When B2 WMo is calculated with r2SCAN, the density of states within about 0.4 eV of the Fermi level is 0.484 states/eV per atom.
We ran PBEsol on Al incorporated on the Ge sublattice in tetragonal SrRu₂Ge₂ (space group I4/mmm, No. 139) (1 in 10) and found that its density of states within about 0.4 eV of the Fermi level is 0.542 states/eV per atom.